First-principles data

formula & space group & system & functional & remark & result \\
\hline
decomposition of surface-bound Al(C$_{2}$H$_{5}$)F to surface-bound AlF and C$_{2}$H$_{5}$ on aluminum-terminated Al$_{3}$Ti(110) & - & - & rev-vdW-DF2 & this method puts whole depositions too far uphill & reaction energy relative to isolated adsorbed species, without coadsorbate interactions 0.60 eV \\
amorphous multicomponent oxide with In, Ga and Zn cations in a mole ratio of 1:2:1 & - & In atom (neighbours O at 2.13, 2.13, 2.14, 2.16, 2.22 and 2.44 Å; nearest metal Zn at 3.02 Å; 3.61 Å from the defect) at an O vacancy (charge +1; the missing O was bonded to 3 Ga; nearest metals Ga at 1.8 Å, Ga at 1.9 Å, Ga at 2.1 Å, Zn at 2.7 Å and Ga at 3.6 Å) & LAK on r²SCAN geometries & a learned potential made the glass; this form is never the stable one in HSE06 & spin-up minus spin-down s-electron count in the atomic PAW sphere 0.001 electrons; atomic p spin population (PAW sphere) 0.002 electrons; l = 2 spin population in the atom's PAW augmentation sphere 0.001 electrons \\
wurtzite cadmium(II) selenide & P6$_{3}$mc & Ge$_{Se}$ defect & HSE & - & Ge–Se nearest-neighbour bond length for charge +4 2.54 Å; Ge off-site displacement, q = +4 2.24 Å; Ge–Se nearest-neighbour bond length for charge +2 2.52 Å; Ge off-site displacement, q = +2 1.98 Å; Ge–Cd nearest-neighbour bond length for charge 0 2.60 Å; Ge off-site displacement, q = 0 0.07 Å \\
H_i in a-InGaZnO$_{4}$ & - & - & HISS & a learned potential made the glass; not checked against measurements; leaves out levels buried in the valence band; some of its traps are shallow in r2SCAN, and may ionise in a larger cell & standard deviation over sites of the filled Kohn-Sham defect level (charge -1, as a hydroxyl beside two trapped electrons) 0.62 eV \\
gas-phase release of a singly charged chlorine cation from WOCl$_{2}$⁺ to form WOCl & - & - & ωB97M-V//ωB97X-D3(BJ) & not checked against measurements & ΔE of dissociation at 0 K 8.88 eV \\
[HfF$_{2}$(H$_{2}$O)$_{6}$]²⁺ complex in water & - & eight-coordinate dodecahedral, singlet spin state & ωB97M-V/SMD//B3LYP-D4 with no outer waters & - & HOMO energy -12.777 eV; LUMO energy (may be a diffuse state) 0.356 eV; implicit-solvent free energy of solvation -1036.2 kJ mol⁻¹; magnitude of the dipole moment with the center of mass as origin 19.02 D \\
amorphous Ta$_{2}$O$_{5}$ with 4.7×10¹⁴ OH/cm² & - & reaction Ru(tmm)(CO)3 → Ru(tmm)(CO)2* + CO (Ru(tmm)(CO)3 = tricarbonyl(trimethylenemethane)ruthenium) at a full inhibitor layer of trimethoxy(propyl)silane (bound by Si(nPr)(OMe)3 + H* → SiC5H13O2* + CH4O; 1.6 per nm²), lateral cell area 1.27 nm², under 10 Pa of gas & transition-state theory on r²SCAN+rVV10 & not checked against measurements; an unconfirmed saddle; one patch of a glass that a learned potential made; the slab has a lower form; with estimated vibrations & base-10 logarithm of the per-site net rate in s⁻¹ at 150 °C, assuming no competing reactions -13.6; base-10 logarithm of the per-site net rate in s⁻¹ at 250 °C, assuming no competing reactions -11.1; base-10 logarithm of the per-site net rate in s⁻¹ at 350 °C, assuming no competing reactions -9.5 \\
Ge in place of one N atom 4.8 Å below the N-terminated ε-TaN(10-11) surface & - & - & r²SCAN+rVV10 on rescaled rev-vdW-DF2 geometries & the same calculation in rev-vdW-DF2 missed its lab check on pure metals & substitution energy (Ge taken from solid Ge, N returned to gaseous NH3 minus 3/2 H2) 6.56 eV \\
addition VOCl$_{3}$(g) + N$_{2}$H$_{4}$(g) → V(NH$_{2}$NH)(OH)Cl$_{3}$(g) & - & - & CCSD(T)//ωB97X-D3(BJ) & not checked against measurements & enthalpy of reaction at 298 K 38.1 kJ mol⁻¹ \\
ZrO$_{2}$ in the polar orthorhombic Pca2_1 structure with La replacing 6.25% and Y replacing 6.25% of the cations, charge-balanced by vacancies on 3.12% of the O sites & - & zero external stress, random alloy modelled by one Zr$_{28}$La$_{2}$Y$_{2}$O$_{62}$ SQS & r²SCAN+rVV10 & the polar phase is strongly distorted & average volume per cation 34.87 Å³; mean anion polar displacement (fluorite reference) 0.207 Å \\
P63mc ZnO containing 2.6×10²¹ cm⁻³ of Ga_Zn substitutional defects (6.25% of Zn sites) & - & periodic neutral impurities, r2SCAN lattice of the undoped host, spin-orbit coupling neglected & r²SCAN & not checked against measurements & ΔE$_{VBM}$ (doped minus undoped, host cores aligned) -0.036 eV; valence-band-edge spectral weight after doping 81 %; Ga contribution to the valence band maximum 0.1 %; doping-induced conduction band edge shift (aligned at the host cores) -0.222 eV; band-unfolding weight of the CBM state 97 %; CBM weight on Ga 5.9 % \\
COS/H(1 ML, fcc)/Ru(0001) & - & coverage 0.99 per nm², reacted: CHSO (with H from the surface, on Ru) & r²SCAN+rVV10 & not checked against measurements; other products may be lower & reactive adsorption energy from the gas (negative if exothermic) -0.78 eV \\
cubic diindium trioxide & - & O$_{i}$ defect, N↑ − N↓ equivalent to 1 μB at q = -1 and 0 μB at q = -2 & DD-r²SCAN + one-dimensional multiphonon theory with HSE06 coupling & one charge is never the lowest (negative U); the host also self-traps holes; from an extrapolated curve; other routes probably dominate; such values missed their lab check badly, and real capture can be far faster & σ$_{p}$(T = 300 K) for direct multiphonon capture of a hole at a defect of charge -2 4.6e-19 cm² \\
SiH$_{4}$ adsorbed on β-Si$_{3}$N$_{4}$(0001) carrying 6.0 F atoms and 6.0 NH groups per square nanometre & - & molecularly adsorbed at 0.67 per nm² & RPBE-D3//r²SCAN+rVV10 & not checked against measurements & binding energy to the surface (negative if bound) -0.25 eV \\
gaseous Si(NH2)2 & - & name: diamidosilicon & ωB97M-V//ωB97X-D3(BJ) & not checked against measurements & IP_vert 8.83 eV; adiabatic ionization energy (AIE) 8.28 eV \\
loss of H⁺ from [Ce(HO$_{2}$)(H$_{2}$O)$_{6}$]²⁺ to form [Ce(HO$_{2}$)(OH)(H$_{2}$O)$_{5}$]⁺ in aqueous solution & - & ligand, in any protonation state: peroxide & LC-ωPBE-D3(BJ)/SMD//B3LYP-D4 with no outer waters and a literature proton hydration energy & the same calculation in ωB97M-V/SMD missed its lab check; the method's mean absolute error on like measurements is 4.1 log units & pK_a at 25 °C 12.7 \\